Formula, Symmetry, Case, Functional, Remark, Common logarithm of the equilibrium I-to-host atom ratio in solid solution at 100 °C, Common logarithm of the equilibrium I-to-host atom ratio in solid solution at 400 °C, Common logarithm of the equilibrium I-to-host atom ratio in solid solution at 800 °C
TiSi2, Cmcm, "interstitial I, I takes a site of Si and pushes that atom out, under 1 bar of I2, if no compound forms", PBEsol on rescaled r²SCAN geometries, "not checked against measurements; the lowest interstitial has a host atom off its site, which may take a high barrier to reach; the small cell strains the interstitial, raising its energy", -117.7, -67.5, -44.2